Calculations on an ordered monolayer of the carboxylic acid C8H8O2 (R-COOH → RCOO* + H*, R = benzyl, H* on a surface anion) on bare wurtzite ZnO(10-10) with optB88-vdW on rev-vdW-DF2 geometries (remark: this kind of calculation missed its lab check) yield a coverage Γ of lowest E per molecule (tested at 2.39, 2.98 and 3.98) of 2.39 molecules/nm².